First-principles data

r2SCAN+rVV10 run on ordered AlSb₀.₇₅As₀.₂₅ in P4̄3m, C_{Sb}, chemically ordered alloy finished: Bader charge of the C atom (defect charge -1) = -2.90 e
RPBE run on indium adatom on hafnium (0001) (remark: the same calculation in r2SCAN+rVV10 missed its lab check on barriers; the slab's magnetism may be an artefact) finished: hopping diffusion barrier in the easiest direction = 0.109 eV
r2SCAN meta-GGA run on near-interface Ga vacancy in a pseudomorphic Al₀.₅Ga₀.₅N/GaN(0001) heterostructure, d = 1.6 Å from interface 1 into Al₀.₅Ga₀.₅N, the Ga face (0001) of GaN against Al₀.₅Ga₀.₅N, 4-fold N coordination (remark: one site in one model; the same calculation in HSE06 missed its lab check) finished: effective correlation energy U (charge -1) = 0.41 eV, effective correlation energy U (charge -2) = 0.38 eV
r2SCAN on r2SCAN+rVV10 geometries run on In₂O₃ in the amorphous state, reaction In-O + NH3 → In-NH2 + H-O of one molecule with one In-O bond, lowest value found among bonds of this type (remark: barely checked against measurements; a learned potential made the glass; probably about 0.2 eV too low, to judge by coupled cluster on molecules; the search is unsure in glasses with a metal) finished: transition-state energy (relative to the free gas and the empty glass) = 1.03 eV
HSE06 hybrid DFT run on baddeleyite-type HfO₂, In_{Hf}-Nb_{Hf} pair, charge +1, spin 1/2, about C1 symmetry, nucleus: O with 3 Hf at 2.04 to 2.15 Å, 2.73 Å from the atom with the most spin finished: net p spin on the atom (in its PAW sphere) = 0.052 electrons
RPBE//rev-vdW-DF2 run on NiCl₂* + H* → NiCl* + HCl* on Ni/Si-terminated NiSi(111) with 2.6 H/nm² precoverage, simulation cell of 1.16 nm² in the surface plane (remark: the layer rearranges into a higher form than its reference, and a lower one may exist; the barrier may be too low, as DFT didn't follow the whole path) finished: reverse activation barrier from the separately adsorbed products = 0.42 eV
binary-encounter-Bethe (BEB) theory on G0W0 levels//ωB97X-D3(BJ) run on gaseous C2F5Br, name: bromopentafluoroethane (remark: not checked against measurements) finished: electron-impact ionization rate coefficient (Maxwellian electrons, kT = 2 eV) = 9.5e-17 m³/s, electron-impact ionization rate coefficient (Maxwellian electrons, kT = 3 eV) = 1e-15 m³/s, electron-impact ionization rate coefficient (Maxwellian electrons, kT = 5 eV) = 8.9e-15 m³/s, electron-impact ionization rate coefficient (Maxwellian electrons, kT = 10 eV) = 5.9e-14 m³/s
DD-PBE0 on HSE06 geometries run on cassiterite (SnO₂), Mn_{Sn}, charge +1, spin 2, about C2v symmetry, nucleus: Sn with 6 O at 2.06 to 2.09 Å, 3.16 Å from the atom with the most spin, mean of 2 alike (remark: the isotropic part lacks core polarization) finished: isotropic ¹¹⁹Sn hyperfine coupling a = -69.7 MHz, axial ¹¹⁹Sn hyperfine coupling b (A∥ = a + 2b) = -2.51 MHz
HSE06 hybrid DFT run on AlN, Ge_{Al}-Li_{Al} pair, charge 0, spin 1/2, about Cs symmetry, nucleus: Ge with 4 N at 1.82 to 1.89 Å, part of the defect, 4.93 Å from the atom with the most spin finished: quadrupole coupling eQVzz/h of ⁷³Ge = 22.1 MHz, field-gradient asymmetry η = 0.27, net spin on the atom (in its Voronoi cell) = 0.001 electrons, net p spin on the atom (in its PAW sphere) = 0.001 electrons
rev-vdW-DF2 run on TaI* → Ta* + I* step on Si-terminated TaSi₂(101̄2) carrying a preadsorbed silicon density of 15.7 per nm², simulation cell of 1.53 nm² in the surface plane (remark: this method missed its lab check on clean surfaces' barriers; the surface itself rearranges; counts from the reactant's rearranged layer; the top may be too high, as its layer is in a higher form than the reactant's; the layer is metastable) finished: energy of the transition state less that on the clean surface, both relative to the gas = -0.96 eV
HSE06 ΔSCF on r2SCAN+rVV10 geometries run on bare monoclinic ZrO2(-111), surface O atom (bonded to 2 Zr, and to Si of the adsorbate; 0.1 Å above the adsorbate-free surface's top heavy atom) beside reacted SiBr4 (split into Br3Si (on O and Zr) and Br (on Zr)), coverage 0.75 per nm² (remark: its lab check passed, but had no case like this; other products may be lower) finished: core-level O 1s binding energy (from the vacuum level of the adsorbate-free surface, calibrated to one measured line) = 536.69 eV, core-level O 1s binding-energy shift (relative to the substrate's own line) = 1.51 eV
LAK on r2SCAN geometries run on amorphous In-Ga-Zn-O (In:Ga:Zn = 2:1:3), O atom (bonded to 3 In and 1 Zn; 3.37 Å from the defect) at an O vacancy (charge +2; the missing O was bonded to 2 In and 1 Zn; nearest metals In at 2.3 Å, In at 2.5 Å, Zn at 2.8 Å, Ga at 2.9 Å and Ga at 3.0 Å) (remark: such values missed their lab check; a learned potential made the glass) finished: quadrupole coupling C_Q of ¹⁷O = -2.98 MHz